First-principles data

| compound | symmetry | system | functional | calculated highest occupied to lowest unoccupied eigenvalue gap [eV] |
|---|---|---|---|---|
| Zn3HgS3Te | P3m1, no. 156 | P_Te, 1-in-4 replacement | HSE06 | 0.000 |